Calculated properties

Within PBEsol ΔSCF on r2SCAN geometries, vanadium (V, which isn't a vacancy) on Ga's site in InGaZnO4 [P2/m] (Ga and Zn ordered in rows, charge +2, atom: Ga with 5 O at 1.87 to 2.09 Å, 3.3 Å from the defect) (remark: such values missed their lab check, which had only other elements) is found to have a Ga 2p core-level shift relative to the perfect crystal of 0.74 eV.